{"formula": "clean Ta(110)", "case": "I atom (bonded to 4 Ta of the surface; one of 2 alike) of reacted SiH2I2 (split into SiH (on Ta), H (on Ta) and 2 × I (on Ta)), coverage 0.81 per nm²", "xc": "r2SCAN+rVV10", "remark": "other products may be lower", "shortest adsorbate–surface I–Ta distance [Å]": 2.85, "maximum I–Ta bond distance to the substrate [Å]": 3.44, "height z (z = 0 at the top heavy atom of the adsorbate-free surface) [Å]": 2.3}